Relaxed structures from a DFT study of the reaction CoCp(CO)2* → Co(cyclo[CCHCHCHCH])(CO)2* + H* on Si-terminated CoSi2(111) precovered with 2.7 N(CH3)2 per nm²

They can include metastable forms and reference structures, such as a clean host or a free molecule. Learned potentials proposed many of the starting structures, and made any amorphous part.

A slab (C8Co48H24N4Si96), relaxed in rev-vdW-DF2 with the first 72 atoms held:
180
Lattice="13.1029 0 0 -6.5515 11.3475 0 0 0 30" pbc="T T F"
Si 4.368 0 6
Si 10.919 0 6
Si 1.092 1.891 6
Si 7.643 1.891 6
Si -2.184 3.783 6
Si 4.368 3.783 6
Si 1.092 5.674 6
Si 7.643 5.674 6
Si -2.184 7.565 6
Si 4.368 7.565 6
Si -5.46 9.456 6
Si 1.092 9.456 6
Co 2.184 0 6.772
Co 8.735 0 6.772
Co -1.092 1.891 6.772
Co 5.46 1.891 6.772
Co 2.184 3.783 6.772
Co 8.735 3.783 6.772
Co -1.092 5.674 6.772
Co 5.459 5.674 6.772
Co -4.368 7.565 6.772
Co 2.184 7.565 6.772
Co -1.092 9.456 6.772
Co 5.459 9.456 6.772
Si 0 0 7.544
Si 6.551 0 7.544
Si 3.276 1.891 7.544
Si 9.827 1.891 7.544
Si 0 3.783 7.544
Si 6.551 3.783 7.544
Si -3.276 5.674 7.544
Si 3.276 5.674 7.544
Si 0 7.565 7.544
Si 6.551 7.565 7.544
Si -3.276 9.456 7.544
Si 3.276 9.456 7.544
Si 2.184 0 9.088
Si 8.735 0 9.088
Si -1.092 1.891 9.088
Si 5.46 1.891 9.088
Si 2.184 3.783 9.088
Si 8.735 3.783 9.088
Si -1.092 5.674 9.088
Si 5.459 5.674 9.088
Si -4.368 7.565 9.088
Si 2.184 7.565 9.088
Si -1.092 9.456 9.088
Si 5.459 9.456 9.088
Co 0 0 9.861
Co 6.551 0 9.861
Co 3.276 1.891 9.861
Co 9.827 1.891 9.861
Co 0 3.783 9.861
Co 6.551 3.783 9.861
Co -3.276 5.674 9.861
Co 3.276 5.674 9.861
Co 0 7.565 9.861
Co 6.551 7.565 9.861
Co -3.276 9.456 9.861
Co 3.276 9.456 9.861
Si 4.368 0 10.633
Si 10.919 0 10.633
Si 1.092 1.891 10.633
Si 7.643 1.891 10.633
Si -2.184 3.783 10.633
Si 4.368 3.783 10.633
Si 1.092 5.674 10.633
Si 7.643 5.674 10.633
Si -2.184 7.565 10.633
Si 4.368 7.565 10.633
Si -5.46 9.456 10.633
Si 1.092 9.456 10.633
Si 3.297 1.921 12.182
Si 9.806 1.884 12.177
Si 0.005 3.802 12.175
Si 6.56 3.801 12.185
Si 3.291 5.662 12.184
Si 9.801 5.676 12.176
Si -0.022 7.564 12.177
Si 6.534 7.565 12.187
Si 3.281 9.429 12.186
Si -3.264 9.485 12.18
Si -6.535 11.337 12.179
Si 0.012 11.334 12.178
Co 4.388 0.039 12.949
Co 1.1 1.903 12.908
Co 7.617 1.889 12.95
Co 10.908 3.779 12.901
Co 1.104 5.697 12.939
Co -2.222 7.569 12.94
Co -5.44 9.441 12.947
Co 4.372 11.34 12.905
Co 4.404 3.792 12.995
Co 7.628 5.701 12.986
Co 4.356 7.539 12.992
Co 1.102 9.427 12.95
Si 2.193 0.017 13.681
Si -1.089 1.886 13.667
Si 2.188 3.794 13.683
Si 8.732 3.781 13.684
Si -1.106 5.676 13.658
Si -1.096 9.459 13.669
Si 5.461 9.454 13.681
Si 2.184 11.339 13.676
Si 5.469 1.901 13.802
Si 5.468 5.679 13.815
Si 2.186 7.549 13.789
Si 8.724 7.571 13.788
Si 4.381 0.038 15.249
Si 10.919 0.003 15.197
Si 1.079 1.914 15.201
Si -2.156 3.738 15.181
Si 1.039 5.693 15.236
Si -2.245 7.543 15.236
Si 1.094 9.387 15.246
Si -5.429 9.455 15.247
Si 7.639 1.86 15.254
Si 4.385 3.776 15.298
Si 7.673 5.69 15.287
Si 4.318 7.541 15.307
Co -1.123 5.664 15.94
Co -1.115 9.45 15.943
Co 2.171 0.023 15.977
Co 12.018 1.864 15.976
Co 2.178 3.819 15.972
Co 8.767 3.767 15.976
Co 5.467 9.463 15.97
Co 2.16 11.323 15.966
Co 5.452 1.905 16.245
Co 5.502 5.686 16.22
Co 2.175 7.542 16.212
Co -4.353 7.559 16.243
Si 3.171 1.92 16.639
Si 9.855 1.864 16.625
Si -0.02 3.765 16.622
Si 6.649 3.787 16.598
Si 6.551 7.665 16.61
Si -3.271 9.534 16.612
Si 3.322 9.529 16.622
Si 0 0.002 16.679
Si 3.244 5.631 16.718
Si -0.111 7.564 16.657
Si 0.026 11.247 16.682
Si -3.193 5.543 16.755
N 6.024 0.897 18.1
N 4.394 5.644 18.128
N -3.795 6.608 18.105
N 1.002 7.538 18.096
H 7.88 1.905 18.364
H 4.418 3.539 18.397
H 0.968 5.424 18.351
H 7.475 5.576 18.384
H -1.974 7.673 18.365
H 4.317 7.753 18.392
H 1.077 9.645 18.371
H -2.374 11.225 18.383
C 4.944 0.402 18.965
C 7.043 1.523 18.957
C 4.509 4.459 18.986
C 8.232 6.11 18.973
C 0.988 6.341 18.952
C 4.52 6.842 18.968
C -2.818 7.299 18.958
C 1.093 8.721 18.963
H 5.537 6.904 19.387
H 4.468 1.248 19.49
H 6.593 2.358 19.52
H 5.487 4.463 19.498
H 7.758 6.961 19.489
H -3.302 8.16 19.451
H 2.036 8.696 19.535
H 0.096 6.347 19.604
H 1.881 6.331 19.596
H 7.434 0.784 19.68
H 8.643 5.418 19.732
H -2.437 6.609 19.734
H 0.247 8.737 19.676
H -1.199 11.053 19.721
H 3.713 4.467 19.755
H 3.812 6.792 19.815
